## amorphous InGaZnO₄ quenched at 270 K/ps, 12 O atoms (those within 4 Å of the defect) at an O vacancy (charge 0; the missing O was bonded to 2 In and 2 Zn; nearest metals Zn at 1.7 Å, In at 1.9 Å, In at 2.1 Å, Zn at 2.6 Å and Zn at 3.2 Å)
DFT (r2SCAN) results
remark: not checked against measurements; a learned potential made the glass
mean initial-state O 1s binding-energy shift (relative to the same atoms without the defect): 0.06 eV

## surface reaction CH₃CH₂CH₂_ads → CH₃CH₂CH_ads + H_ads on single-crystal Mo(321)
RPBE//rev-vdW-DF2 results
remark: not checked against measurements
reaction energy (each species adsorbed separately): 0.06 eV

## silylated SiO₂ (α-cristobalite, (101) face) with 2.4 –OSi(CH₃)₃ and 2.4 residual OH per nm², O atom (in C2H4O; bonded to C, and to Si of the surface; accepting an H bond from O) of reacted MeCHO (turned into C3H7O (with CH3 from the slab, on Si)), 0.61 nm⁻² coverage
r2SCAN on r2SCAN+rVV10 geometries results
remark: one of several forms of this termination; other products may be lower
Bader charge of O (ground state): -1.39 e
Bader charge of O (with the core hole, counting its charge): -0.79 e
adsorbate's gain of Bader electrons with the core hole (which overstates the charge transfer): 0.34

## rutile TiO2 with 3 Ga for Ti and 1 interstitial Ga in 16 formula units, lowest arrangement found, stress-free, space group P1, the ideal rutile cell's axes a ≤ b
DFT-LDA results
remark: the same calculation in r2SCAN+rVV10 missed its lab check; the rutile cell can't hold a distortion that may lower it; undoped rutile TiO2 comes out much too soft
soft-mode frequency along a: 222 cm-1
soft-mode frequency along b: 199 cm-1
soft-mode frequency along c: 262 cm-1
soft-mode share of the ionic permittivity along a: 0.28
soft-mode share of the ionic permittivity along b: 0.27
soft-mode share of the ionic permittivity along c: 0.18